- gas-phase reaction FeCp2 + H2O → FeCp(OH) + CpH: ωB97M(2)//PBE0-D3(BJ) (remark: not checked against measurements; the saddle lies below the separated products; far from the other functionals; the products need a change of spin; the barrier from the reactants' complex may be much higher) activation enthalpy at 298 K (one step, from separated reactants) 316.8 kJ/mol
- hydroxylated α-cristobalite SiO2(101) (single silanols, 4.9 OH/nm²), C atom (in C9H17N2Zr; bonded to 3 H and N; one of 4 alike) of the adsorbed product of the step O-H* + ZrCp(NMe2)3 → O-Zr(C5H5)(NMe2)2* + HNMe2, θ = 0.61 nm⁻²: HSE06 ΔSCF on r2SCAN+rVV10 geometries (remark: its lab check passed, but had no case like this; the product may have lower forms) core-level C 1s binding energy (from the vacuum level of the adsorbate-free surface, calibrated to one measured line) 291.20 eV
- Ga2O3 in the amorphous state, Ga atom (with a share of the trapped electrons; neighbours O at 1.87, 1.91 and 1.95 Å; nearest metal Ga at 2.52 Å; 1.26 Å from the defect) at an O vacancy (charge 0; the missing O was bonded to 3 Ga; nearest metals Ga at 1.3 Å, Ga at 1.7 Å, Ga at 2.4 Å, Ga at 3.3 Å and Ga at 3.7 Å): r2SCAN ΔSCF (remark: not checked against measurements; a learned potential made the glass) core-level Ga 2p binding-energy shift (relative to its element's mean in the defect-free film) -0.26 eV
- N on O's site in amorphous In-Ga-Zn oxide (In:Ga:Zn = 1:4:1), at an O site originally bonded to Ga at 1.82 Å, Ga at 1.83 Å, Zn at 2.02 Å: r2SCAN meta-GGA (remark: a learned potential made the glass; not checked against measurements, and a related check on crystals missed; one site in one model; includes a lasting rearrangement of the glass; in a larger cell the conduction band may take its electrons) transition level above valence band (+1/-1) 1.06 eV
- bare W(110) slab, H2O adsorbed on a full inhibitor layer of 2,2,6,6-tetramethyl-3,5-heptanedione (enol) (bound by Hthd → C11H19O2* + ½ H2; 1.3 per nm²), supercell area of 1.48 nm²: transition-state theory on r2SCAN+rVV10 (remark: this method missed its lab check on layers' densities and losses) Arrhenius activation energy of molecular desorption (250 °C) 0.57 eV, log10 of the prefactor of molecular desorption in s⁻¹ (250 °C) 15.7, log10 of the rate constant of molecular desorption in s⁻¹ (150 °C) 8.9, log10 of the rate constant of molecular desorption in s⁻¹ (250 °C) 10.2, log10 of the rate constant of molecular desorption in s⁻¹ (350 °C) 11.0, log10 of the rate constant of molecular desorption in s⁻¹ (450 °C) 11.6
- B/CoSi(100) (Co–Si-terminated surface), 1.3 boron atoms per square nanometre, energetically most favourable site: BEEF-vdW on rescaled rev-vdW-DF2 geometries (remark: the same calculation in rev-vdW-DF2 missed its lab check on pure metals; the clean slab may be magnetic; run without spin, though it may be magnetic) adsorption energy (B taken from gaseous BH3 minus 3/2 H2, negative if exothermic) 0.26 eV
- polar orthorhombic Hf0.5Zr0.5O2 (space group 29) with a cation-site Ce fraction of 6.25%, (001) film, -3% biaxial strain, Hf15Zr15Ce2O64 SQS cell, homogeneous polarization switching with polar and spacer layers interchanged: r2SCAN+rVV10 (remark: not checked against measurements) switching barrier 53.2 meV per formula unit, energy of the reversed state relative to the start, with the dopants left in place -0.8 meV per formula unit, spontaneous polarization (half the charge switched along c) 60.5 μC/cm²
- gas-phase reaction Hf(NMe2)4 → Hf(NMe2)3 + NMe2: PBE0-D3(BJ) (remark: not checked against measurements) bond dissociation enthalpy at 298 K 374.2 kJ/mol, reaction entropy at 298 K and 1 bar 181 J/(mol K)
- perovskite phase of SrTiO3, (001) thin film commensurately strained to LaNiO3, film space group I4cm: DD-PBE0 on r2SCAN+rVV10 geometries (remark: not checked against measurements) computed band gap 3.7 eV
- gas-phase dissociation AlH2(NEt2) → AlH(NEt2) + H: CCSD(T)//ωB97X-D3(BJ) (remark: not checked against measurements) bond dissociation energy at 0 K 3.66 eV
- gas-phase reaction Hf(NH2)(NMe2)3 → Hf(NMe2)3 + NH2: ωB97M(2)//PBE0-D3(BJ) (remark: not checked against measurements) bond dissociation enthalpy at 298 K 447.3 kJ/mol
- fluorine incorporated in place of oxygen in an amorphous In-Ga-O network (In-to-Ga ratio of 3 to 1), O site originally coordinated by four In atoms at 2.13, 2.21, 2.31 and 2.64 Å: HISS (remark: a learned potential made the glass; not checked against measurements; one site in one model) reaction energy of filling the O vacancy (negative if favourable) (from ½F2, charge 0 when empty and +1 when filled, Fermi level at the conduction band minimum) -5.55 eV, reaction energy of filling the O vacancy (negative if favourable) (from ½F2, charge +2 when empty and +1 when filled, Fermi level at the conduction band minimum) -4.84 eV
- a-Si:H supercell of composition H12Si108 (hydrogen atomic fraction 10%), reaction Si-Si + HF → Si-F + H-Si of one molecule with one Si-Si bond, at one reaction site screened for a low transition-state energy, with a 2.45 Å bond, first shell of attacked Si: 4 Si, of leaving Si: 4 Si at 102°, 114° and 118° from that bond: PBE0-D3(BJ) on r2SCAN+rVV10 geometries (remark: not checked against measurements; a learned potential made the glass; some cells of the glass have a lower form) energy of the molecule beside the bond before it reacts (relative to the free gas and the empty glass) -0.16 eV
- a C dangling bond (backed by three Si) near the interface of SiO2 on 4H-SiC(1-100), 1.4 Å into the 4H-SiC from interface 2: HSE06 hybrid DFT (remark: one site in one model; one charge is only metastable; this method failed its lab check) vertical level above valence band of 4H-SiC (charge +1 to 0) 0.23 eV, relaxation energy after the vertical transition (charge +1 to 0) 0.42 eV, mass-weighted displacement ΔQ between the charge states (+1/0) 1.0 amu^½ Å
- gas-phase reaction SeCl(NHMe) → SeCl + NHMe: PBE0-D3(BJ) Se-N distance to the leaving ligand in the reactant 1.776 Å, total Wiberg-Mayer bond order to the leaving ligand 1.10, relaxed force constant of the bond that breaks 352 N/m, Bader charge on the leaving ligand in the reactant -0.29 e, electronic dissociation energy to unrelaxed fragments 279 kJ/mol
- gaseous SnCl2(NHMe2), name: dichloro(dimethylamine)tin: ωB97X-D3(BJ) Hirshfeld charge on the Sn atom 0.32 e, Hirshfeld charge on each Cl atom -0.30 e, Hirshfeld charge on the dimethylamine ligand 0.28 e
- a-InZnO (In:Zn = 5:1), O atom (neighbours In at 2.15 Å (which has 6 O), In at 2.18 Å (5 O), In at 2.20 Å (4 O), In at 2.56 Å (6 O); 3.33 Å from the defect) at an O vacancy (charge +1; the missing O was bonded to 3 In; nearest metals In at 2.1 Å, In at 2.5 Å, In at 2.6 Å, In at 3.1 Å and In at 3.3 Å): LAK on r2SCAN geometries (remark: a learned potential made the glass; it may ionize in a larger cell; this form is never the stable one in HSE06) net s spin on the atom (in its PAW sphere) 0.008 electrons, net p spin on the atom (in its PAW sphere) 0.056 electrons
- RuCl4 + Si → RuCl3 + SiCl reaction with all species adsorbed on Ru(0001): harmonic transition-state theory on RPBE//rev-vdW-DF2 (remark: close to its periodic image, so may depend on the cell's size) log10 of the forward rate constant in s⁻¹ (200 °C, per site at unit coverages) 3.7, log10 of the forward rate constant in s⁻¹ (300 °C, per site at unit coverages) 5.5, log10 of the forward rate constant in s⁻¹ (400 °C, per site at unit coverages) 6.7, log10 of the backward rate constant in s⁻¹ (300 °C, per site at unit coverages) 2.1
- gaseous Ni(dmamp)2, name: bis(1-dimethylamino-2-methyl-2-propoxo)nickel: ωB97X-D3(BJ) zero-point energy 11.048 eV
- substrate-free Hf0.5Zr0.5O2 film 6 cation layers thick, cut parallel to the (001) plane of the monoclinic P21/c crystal, Hf planes alternating with Zr planes, H2O coverage: 1 per 27 Å² cell on each face: LDA on r2SCAN+rVV10 geometries (remark: the same calculation in r2SCAN+rVV10 missed its lab check) surface energy (mean of both faces, relative to the crystal and free H2O at 0 K) 0.4 J/m2, energy change from the bare film (per H2O taken up, negative if favorable) -2.548 eV
- zinc-blende GaAs, In_Ga defect, chemical potentials referenced to the elemental phases: HSE06 hybrid DFT (remark: not checked against measurements) formation energy with Fermi level in mid gap 0.43 eV, most stable charge with Fermi level in mid gap 0.00 e, formation energy with Fermi level at valence band top (charge 0) 0.43 eV
- InGaZnO4 in the amorphous state, O atom (of a hydroxyl; neighbours In at 2.14 Å (which has 6 O), Zn at 2.21 Å (6 O); H at 0.981 Å; 0.98 Å from the defect) at interstitial H (charge +1; as a hydroxyl; nearest metals Zn at 2.5 Å, Zn at 2.5 Å, In at 2.6 Å, In at 2.8 Å and In at 3.1 Å): r2SCAN with half a core hole (remark: such values missed their lab check; a learned potential made the glass; includes a lasting rearrangement of the glass) shift of the onset of the O K-edge absorption (relative to the same atom without the defect) 1.17 eV, shift of the centroid of the O K-edge absorption (relative to the same atom without the defect) 1.06 eV
- (111) surface of rhodium with one adatom, added Rh atom (originally bonded to 3 Rh) carrying 1 HCOO, cell area 1.55 nm²: r2SCAN+rVV10 (remark: its electronic state is in doubt; r2SCAN+rVV10's magnetism here may be an artefact) Bader charge of the Rh atom 0.28 e, total Bader charge of the ligands -0.59 e, outward displacement of the Rh atom -0.12 Å, length of the Rh atom's shortest bond to the surface 2.42 Å, number of the Rh atom's remaining bonds to the surface 3
- (100) surface of Si0.5Ge0.5 with each dimer capped by OH at silicon and H at germanium, the groups alternating sides along the row, surface Si atom (bonded to O and 3 Ge; 1.5 Å below the surface's top heavy atom): r2SCAN+rVV10 (remark: one random arrangement of the alloy) bond length Si-O 1.66 Å, shortest bond length Si-Ge 2.39 Å, longest bond length Si-Ge 2.46 Å
- polar orthorhombic (Pca21) HfO2 with Sm on 6.25% of the cation sites and compensating vacancies on 1.56% of the O sites, stress-free, one quasi-random Hf30Sm2O63 cell, uniform polarization reversal through the tetragonal structure: DFT-LDA (remark: the same calculation in r2SCAN+rVV10 missed its lab check; the tetragonal structure is distorted; real films switch at far lower fields) intrinsic coercive field from the path's steepest slope (forward) 15.1 MV/cm, intrinsic coercive field from the path's steepest slope (backward) 10.8 MV/cm
- unmodified TiN (100) surface, ordered monolayer of the phosphonic acid C4H11O3P (R-PO(OH)2 → RPO3H* + ½ H2, R = butyl), coverage 4.48 molecules nm⁻², 2 per surface cell: BEEF-vdW on rev-vdW-DF2 geometries (remark: this kind of calculation missed its lab check; such changes were mostly too negative) change in work function on coating 0.51 eV
- cubic BAs (space group F-43m), In_B defect, N_defect = 1E+20 cm-3, zero defect charge: r2SCAN + T-matrix and Boltzmann transport (remark: this method missed its lab check) lattice thermal conductivity at 300 K (with only the defect's mass change) 148 W/(m K), lattice thermal conductivity at 300 K (with only the defect's force-constant change) 174 W/(m K)
- Si(110) covered with hydrogen except at the reacting site, band of the Ge-H stretch of GeH bonded to three Si (one mode per cell) at the reacting site before the step Cl* + H* → HCl(g) (at two bonded surface atoms (Si-Cl and Ge-H)), simulation cell of 1.3 nm²: DFT (PBEsol) (remark: not checked against measurements) infrared intensity (per cell, field normal to the surface) 10 km/mol
- Ta2Si (space group I4/mcm), Ta_Si defect: PBEsol + defect scattering theory (remark: not checked against measurements; spin-orbit coupling would change it) residual resistivity in the dilute limit (averaged over directions) 69.3 μΩ cm per at.%
- dissociative ionization of gaseous TiCl3(NC4H8) by electron impact to give TiCl3, rearranged NC4H8⁺ and 2 outgoing electrons, ligand: pyrrolidino: B2GP-PLYP-D3(BJ)//ωB97X-D3(BJ) (remark: not checked against measurements) thermochemical threshold energy at 0 K 8.61 eV
- Ag + Ir system (two neutral atoms in free space), most stable electronic state found: scalar-relativistic r2SCAN highest occupied orbital energy (0.9 Å apart) -5.25 eV, highest occupied orbital energy (1 Å apart) -5.37 eV, highest occupied orbital energy (1.1 Å apart) -5.30 eV, highest occupied orbital energy (1.2 Å apart) -4.64 eV, highest occupied orbital energy (1.3 Å apart) -4.33 eV, highest occupied orbital energy (1.4 Å apart) -4.01 eV
- bare Mo(110) slab, bis(ethylbenzene)molybdenum adsorbed on a full inhibitor layer of butanethiol (bound by BuSH → C4H9S* + ½ H2; 5.9 per nm²), supercell area of 1.54 nm²: r2SCAN+rVV10 shortest distance from the molecule's H to an inhibitor's H 2.16 Å, height of the precursor's Mo above the undisturbed layer's top heavy atom 4.6 Å, net Bader charge of the adsorbed molecule 0.01 e